First-principles data

With one-shot HSE06 on r2SCAN+rVV10 orbitals and geometries, we obtain for a freestanding ZrO2 membrane with (101) faces and 6 cation layers, derived from the tetragonal P42/nmc polymorph (indexed on a 3.6 × 3.6 × 5.2 Å cell, bare, doped with 1 N for O and 1 F for O per 45 Å² cell, dopants in the outermost cation layer) (remark: not checked against measurements) a solution energy (taking up HF and NH3 and giving off H2O) of 0.814 eV per N.